Computed values

## Na4Mo3Te5 (space group P21/c)
DFT-HSE06 results
computed least direct gap: 0.55 eV

## LiCuO2 (space group P21/c)
r2SCAN+U results
shear modulus: 57 GPa
Young's modulus: 139 GPa

## Ti4V5 (space group I4/mmm)
DFT-PBEsol results
density: 5.70 g/cm³
energy above competing phases: 164 meV/atom
states at Fermi level: 1.81 per eV per atom

## Fe2Co9Ru (space group P-3m1), (0001) surface
DFT-r2SCAN results
surface energy: 2.5 J/m²

## Zn3TeSe2 (space group P3m1, trigonal)
DFT-r2SCAN results
formation energy: -0.7 eV per atom

## AlTa2TiB4 (0001) (space group P63/mmc, hexagonal)
DFT-r2SCAN results
surface energy: 2.6 J/m²

## MoSe2 (space group P-6m2, hexagonal)
DFT-r2SCAN results
electronic permittivity by r2SCAN: 11.19
experiment: MoSe2 (2H, P63/mmc): electronic permittivity 17.1 (in the basal plane, infrared reflectivity)

## Bi4O7 (1 1 0) (space group P-1, triclinic)
DFT-r2SCAN results
ionization energy: 5.2 eV

## Ta2NaN3 (space group P63/mmc, hexagonal)
DFT-r2SCAN results
bulk modulus: 161 GPa

## MoAlO3 (space group R-3, rhombohedral), ion: Cu, by: interstitial, directions: 1
r2SCAN+U (on a learned potential's structures, which DFT didn't relax again where its forces were small, with any size correction from that potential's own relaxations) results
migration barrier for interstitial Cu along the easiest path: 2.83 eV

## Ti3Pb2O8 (space group C2/m, monoclinic)
DFT-r2SCAN results
mean surface energy of the equilibrium shape: 0.27 J/m²
share of the equilibrium shape on its main form of face: 63 %
flatness of the equilibrium shape: 4.01
elongation of the equilibrium shape: 1.05
sphericity of the equilibrium shape: 0.62
formation energy of a 5 nm particle: -2.657 eV per atom

## TlO2H (space group R3m, rhombohedral)
the RPA on parting layers (on PBEsol's orbitals, with r2SCAN+rVV10's spacing and relaxation) results
exfoliation energy by the RPA: 51.1 meV/Å²

## CdAg2SiTe2Se2 (space group C2, monoclinic)
r2SCAN+rVV10 results
magnetic moment: 0.0 μB per atom

## double perovskite NbGaCa2O6, neutral oxygen vacancy, oxygen-rich environment
DFT-r2SCAN results
formation energy: 5.9 eV

## Zn2CuNi12V (space group P4/mmm, tetragonal)
DFT-r2SCAN results
bulk modulus: 207 GPa

## Re4W2NbTa3 (space group I4/mmm, tetragonal)
DFT-r2SCAN results
bulk modulus: 298 GPa